First-principles data

Q: What does PBEsol give for cobalt hafnium zirconium silicide (Co₆HfZr₂Si₆) (Fmmm)?
A: The energy of formation is -0.87 eV/atom.

Task: estimate the PBEsol result for vanadium aluminum fluoride (VAlF₅) (Immm).
Answer: energy of formation -3.01 eV/atom

Task: estimate the PET-OMat-S (machine-learned potential) result for MgZn3La4Sn4 (C2/m).
Answer: energy of formation -0.56 eV/atom

Task: estimate the SevenNet-l3i5 (machine-learned potential) result for Ge₃Sn₃Si₂ (Cm).
Answer: energy of formation 0.04 eV/atom

Q: What does HSE06 give for AuCu₃In intermetallic (Imma) (remark: doubtful: it includes the strain energy of another functional's geometry)?
A: The energy of formation is -0.09 eV/atom.

Q: What does SOGGA give for CsHg2InSe4 (I222) (remark: doubtful: it includes the strain energy of another functional's geometry)?
A: The energy of formation is -0.50 eV/atom.

Q: What does LDA give for a two-dimensional crystal of TaHfSe₂Te₂ (P2/m) (1 layer thick) (remark: doubtful: it includes the strain energy of another functional's geometry)?
A: The energy of formation is -0.73 eV/atom.

Q: What does PBEsol give for monoclinic KO₃Cl (P2₁/m)?
A: The energy of formation is -0.85 eV/atom.
In experiments on it, the formation enthalpy is -93.5 kcal/mol (monoclinic, 298 K).

Task: estimate the PBEsol result for Ti₂Ca₂S₃O₃ (Fmm2).
Answer: energy of formation -2.38 eV/atom

Q: What does r2SCAN+SOC give for BaPdGa intermetallic (P2₁3) (remark: doubtful: it includes the strain energy of another functional's geometry)?
A: The energy of formation is -0.71 eV/atom.

Task: estimate the PBEsol result for AgCu₉ intermetallic (P4/mmm).
Answer: energy of formation 0.04 eV/atom

Q: What does r2SCAN give for NiAsS (Pca2₁)?
A: The energy of formation is -0.39 eV/atom.

Q: What does r2SCAN+SOC give for Hf₃Ru₂Ir intermetallic (P4/mmm) (remark: doubtful: it includes the strain energy of another functional's geometry)?
A: The energy of formation is -0.90 eV/atom.

Task: estimate the r2SCAN result for Fe5Co4 (I4/mmm).
Answer: energy of formation -0.17 eV/atom

Q: What does r2SCAN give for Os₂Sb₂TeS (P1̄)?
A: The energy of formation is -0.19 eV/atom.

Task: estimate the WC result for silver bismuth oxide (Ag₃BiO₄) (P4̄3n) (remark: doubtful: it includes the strain energy of another functional's geometry).
Answer: energy of formation -0.38 eV/atom

Q: What does r2SCAN+SOC give for LaIrRhSb2 (P4/nmm) (remark: doubtful: it includes the strain energy of another functional's geometry)?
A: The energy of formation is -0.86 eV/atom.

Task: estimate the MACE-MPA-0 (machine-learned potential) result for Ca₃Cu₇Zn₂ intermetallic (R3̄m).
Answer: energy of formation -0.16 eV/atom

Q: What does PBEsol+D3 give for SnZn₂GeAs₄ (I4̄)?
A: The energy of formation is -0.14 eV/atom.

Task: estimate the SevenNet-l3i5 (machine-learned potential) result for hafnium cobalt silicide (HfCoSi) (P4/nmm).
Answer: energy of formation -0.86 eV/atom

Q: What does rVV10 give for a sheet of Sb6Se4Te5 (C2/m) (1 layer)?
A: The energy of formation is -0.09 eV/atom.

Task: estimate the LDA result for niobium germanide (Nb₅Ge) (Cmmm) (remark: doubtful: it includes the strain energy of another functional's geometry).
Answer: energy of formation -0.16 eV/atom

Task: estimate the LDA result for Pb₂SeTe (R3m).
Answer: energy of formation -0.38 eV/atom

Q: What does MACE-MPA-0 (machine-learned potential) give for Si₅GeC₂Sn₂ (Cm)?
A: The energy of formation is 0.27 eV/atom.

Task: estimate the HSE06 result for Sc₄GaC₂Bi (P6̄m2) (remark: doubtful: it includes the strain energy of another functional's geometry).
Answer: energy of formation -0.75 eV/atom

Task: estimate the PET-MAD-S 1.6 (machine-learned potential) result for Rb2InBiBr5Cl (P1).
Answer: energy of formation -1.46 eV/atom

Task: estimate the PBEsol result for HgCsBrI₂ (P2₁/m).
Answer: energy of formation -1.06 eV/atom

Q: What does PBEsol give for EuCuGa₃ intermetallic (I4mm) (remark: not the ground state)?
A: The energy of formation is -0.50 eV/atom.

Q: What does r2SCAN+SOC give for a sheet of NbTi2Sn2S10 (C2/m) (1 layer) (remark: doubtful: it includes the strain energy of another functional's geometry)?
A: The energy of formation is -0.99 eV/atom.

Task: estimate the PET-OMat-S (machine-learned potential) result for Ga₄PBiSb₂ (P4̄2m).
Answer: energy of formation -0.11 eV/atom

Q: What does PET-MAD-S 1.6 (machine-learned potential) give for Nb₂IrPd intermetallic (P4/mmm)?
A: The energy of formation is -0.45 eV/atom.

Q: What does PET-OMat-S (machine-learned potential) give for La₆CoSn₂ intermetallic (P6̄2m)?
A: The energy of formation is -0.45 eV/atom.